First-principles data

With PET-OMAD-S (machine-learned potential), we obtain for Al1 Ga1 In1 P3 (Cm, No. 8) a V/N of 21.8 Å³ per atom. Calculations on a Va_Pd^{0} center (12-fold site) in As1 Cd1 Pd5 (P4/mmm, No. 123) (supercell of 28 atoms) with r2SCAN yield a density of electronic states g(E) within roughly 0.4 eV on either side of the Fermi level of 0.341 states/eV per atom. With r²SCAN+D3(BJ), we obtain for a 2D form of Bi1 I2 S2 Sb1 (Pmn21, No. 31) (2-layer) a calculated minimum direct energy gap of 1.967 eV. Calculations on the (11-20) surface of O2 Sr1 Zr1 (R3m, No. 160) (5.5 Å thick) with r2SCAN yield a nearest-neighbor distance averaged over all atoms of 2.079 angstrom, a film thickness measured between the outermost atomic centers of 4.021 angstrom and a smallest interatomic separation of 1.906 angstrom. With PBE, we obtain for the (100) surface of Hf1 O6 Sn1 Sr2 (I4/m, No. 87) (11.4 Å thick) a valence band maximum below the vacuum level of 6.14 eV. Experiment gives bulk LiF (rock salt, Fm-3m) a band gap of 13.7 eV (mostly low-temperature values). Calculations on the (001) surface of B1 lithium fluoride (22.0 Å thick) with PBE+D3(BJ) yield a calculated energy gap of 6.82 eV. In the lab, Fe0.2Co0.8 (alloy) shows a saturation moment per atom of 1.95 μB. Calculations on Co4 Fe1 (I4/mmm, No. 139) with PBE yield a magnetic moment of 1.82 Bohr magnetons per atom. With PBEsol, we obtain for Nb2 W3 (I4/mmm, No. 139) a density of electronic states g(E) within roughly 0.4 eV on either side of the Fermi level of 0.540 states/eV per atom. Calculations on Hf1 Si4 Ti1 (Amm2, No. 38) with r2SCAN yield a density of electronic states g(E) within roughly 0.2 eV on either side of the Fermi level of 0.206 states/eV per atom. Calculations on MgZn4CdO6 (C2) with SevenNet-0+D3(BJ) (machine-learned potential) yield a Voigt–Reuss–Hill shear modulus of 33.13 GPa, a modulus of elasticity (Hill average) of 91.39 GPa, a maximum zone-centre vibrational frequency of the computational cell of 533.6 1/cm and an excess enthalpy over a mechanical mixture of C2 MgZn5O6 and C2 MgCd5O6 of 7.223 meV per atom. With PBE, we obtain for the (11-20) surface of MgZnO2 (R-3m) (7.6 Å film) a valence band maximum below the vacuum level of 4.72 eV. Calculations on ZnInGaTe4 (C2) with r2SCAN yield an excess enthalpy over a mechanical mixture of I-4 ZnIn2Te4 and I-4 ZnGa2Te4 of 3.743 meV per atom. With MS2, we obtain for a Ge_N center (site 5 of 6) in Al1 Ga3 In2 N6 (P3m1, No. 156) (16.7% Ge doping) a calculated E_LUMO − E_HOMO of 0.000 eV. Calculations on a neutral Zr-on-Mo antisite in ZrMoN2 (P-6m2) (36-atom cell) with PBEsol yield a density of electronic states g(E) within roughly 0.4 eV on either side of the Fermi level of 0.249 states/eV per atom. Calculations on a Va_As^{0} center (site 3 of 3) in a sheet of As1 P1 Si2 (supercell of 36 atoms) with HSE03 (remark: doubtful) yield a calculated width of the largest electronic gap close to EF of 0.500 eV, a calculated E_LUMO − E_HOMO of 0.500 eV and a total magnetization of the cell of 1 μ_B. With rSCAN, we obtain for the (11-20) surface of Cd2 Hg1 S2 Se1 (P3m1, No. 156) (8.4 Å thick) a valence band maximum below the vacuum level of 6.01 eV. With PBE+D3(BJ), we obtain for a sheet of ScSbSTe2 (R3m) (3 layers) a DOS at EF of 0.228 states/eV per atom. Calculations on the (010) surface of titanium monosilicide (Cmmm, No. 65) (14.6 Å thick) with PBE yield a surface formation energy of 1.15 J m⁻². Calculations on an I_Se center (site 2 of 2) in S4 Se4 V1 W3 (P-6m2, No. 187) (25% I doping) with MS2 yield a density of electronic states g(E) within roughly 0.4 eV on either side of the Fermi level of 0.264 states/eV per atom, a spin polarisation in the vicinity of the Fermi level of -20.72 %, a total magnetization of the cell of 0.816 μ_B and a largest atomic spin magnetic moment of 0.772 μ_B. With PBEsol, we obtain for a Va_Ca^{0} center in calcite calcium carbonate (supercell of 40 atoms) a mean radial displacement of the defect's first coordination shell (positive outward) of 0.153 angstrom and a displacement d_max of the most displaced host atom of 0.185 angstrom. Calculations on the (001) surface of As3 Hg2 I1 (C2/c, No. 15) (4.2 Å thick) with PBE yield an E_vac − E_CBM of 3.79 eV. Calculations on F1 Nb3 O7 (Cmmm, No. 65) with LDA yield a V/N of 11.8 Å³ per atom. Calculations on the (110) surface of Fe1 Mn1 (P4/mmm, No. 123) (5.1 Å thick) with PBE (remark: doubtful) yield a calculated energy gap of 0.00 eV. With LDA, we obtain for a neutral Sn-on-Mg antisite (site 1 of 7) in Mg14SnSb (Amm2) (32-atom cell, from the pure elements) (remark: doubtful: it includes the strain energy of another functional's geometry) an E_form of -0.37 eV.